| Crystal | Space group | Functional | μ0M [T] | Spin polarization at EF [%] |
|---|---|---|---|---|
| monoclinic CeTlK₂Se₄ | P2/m | r²SCAN+rVV10 | 0.035 | 79 |
| trigonal Ce₃Br₇Cl | P3m1 | r²SCAN+rVV10 | 0.11 | 100 |